crystal & theory & remark & Gibbs free energy change on adsorption (harmonic) at 200 °C and 10 Pa [eV] & Gibbs free energy change on adsorption (harmonic) at 300 °C and 10 Pa [eV] & Gibbs free energy change on adsorption (harmonic) at 400 °C and 10 Pa [eV] \\
\hline
SiBr3I adsorbed on Si-terminated ZrSi2(021) (axes c < a < b) & optB88-vdW//rev-vdW-DF2 & the same calculation in rev-vdW-DF2 missed its lab check on binding energies & 0.45 & 0.71 & 0.97 \\